At the r2SCAN level, Si (001) contacted by V₃Pt shows a γ_int of 0.89 J/m^2.
According to r2SCAN, Si (110) contacted by RhSi, with Se segregated at the interface has a γ_int of 1.01 J/m^2.
At the r2SCAN level, CdZnTe₂ (001) contacted by Ta₃B₄ shows a γ_int of 1.49 J/m^2.
According to r2SCAN, c-BN (001) contacted by Sc has a γ_int of 0.57 J/m^2.
At the r2SCAN level, β-Ga₂O₃ (100) contacted by NbB shows a γ_int of 1.46 J/m^2.
According to r2SCAN, NbO on CdZnTe2(110) has a γ_int of -0.13 J/m^2.
At the r2SCAN level, Ge (111) contacted by Zr₃Ga₂ shows a γ_int of -0.27 J/m^2.
At the r2SCAN level, β-Ga₂O₃ (001) contacted by MgRh shows a γ_int of -0.82 J/m^2.
According to r2SCAN, CdTe (001) contacted by YCu₅ has a γ_int of 0.10 J/m^2.
According to r2SCAN, diamond (001) contacted by RhGa has a γ_int of 4.05 J/m^2.
According to r2SCAN, ZnO (0001̄) contacted by ScNiGa₂ has a γ_int of -2.97 J/m^2.
According to r2SCAN, PtTe2 on diamond(111) has a γ_int of 3.67 J/m^2.
At the r2SCAN level, 4H-SiC (0001̄) contacted by BePd shows a γ_int of 1.66 J/m^2.
According to r2SCAN, AlGaN₂ (101̄0) contacted by CuTe has a γ_int of 1.81 J/m^2.
At the r2SCAN level, AlGaN₂ (101̄0) contacted by ScRh₃ shows a γ_int of 0.68 J/m^2.
At the r2SCAN level, Ru2Si on ZnTe(001) shows a γ_int of 1.53 J/m^2.